First-principles data

formula  space group  system  functional  computed energy band gap [eV]
BiSbMgO6  P42/mnm  random alloy  HSE06  1.7
Cu2ZnGe0.875Sn0.125S4  I-42m  random alloy  HSE06  1.6
HgS1−xTex (x = 0.381)  P3_221, No. 154  random solid solution  HSE06  1.6
PbxMg1−xS (x = 0.109)  Fm-3m, No. 225  random solid solution  HSE06  3.2